Computed values

r²SCAN gives a F$_\text{i}$-C$_\text{Si}$ pair in Si (lowest-energy configuration for each charge state) a lowest eigenvalue of the elastic dipole tensor in charge state -1, with the Fermi level at the VBM (positive for lattice expansion) of -11.4 eV, a middle of the three eigenvalues of the elastic dipole P, charge state q = -1, Fermi level pinned at the VBM, P > 0 for expansion of -10.7 eV and a maximum principal elastic dipole, charge -1, E$_F$ − E$_{VBM}$ = 0 (positive for expansion) of -10.2 eV.
HSE06-D3(BJ)//r²SCAN+rVV10 predicts that the reaction Zn (adatom) + Ga (top layer) → Zn (top layer) + Ga (adatom) (incorporation of an adatom) on GaN(11$\bar{2}$0) surface without adsorbates (1.14 nm² surface cell) (remark: not checked against measurements) has a reaction energy for incorporation (negative = exothermic) of 0.34 eV.
PBEsol on rescaled r²SCAN geometries predicts that cleavage along a (111) plane doped with In at Al sites in cubic Al (space group Fm$\bar{3}$m, No. 225) (1 In per 4 primitive in-plane unit cells (planar density 3.63 × 10¹⁴ cm⁻²), electrically neutral cell, fracture plane between layers initially 2.30 Å apart) (remark: not checked against measurements) has a change in unrelaxed cleavage energy per In atom with respect to the pristine crystal of -0.53 eV, a σ$_{max}$ of the rigid traction–separation curve (estimated at the r²SCAN peak position) of 10.0 GPa and a relative change in maximum cleavage stress with respect to the pristine crystal, estimated at the separation where the r²SCAN traction peaks of -17.5 %.
CCSD(T)//ωB97X-D3(BJ) predicts that the gas-phase dissociative ionization e⁻ + AsCl2(OEt) → AsCl(OEt) + Cl⁺ + 2 e⁻ (remark: not checked against measurements) has an E$_{th}$ (thermochemical, 0 K) of 16.30 eV.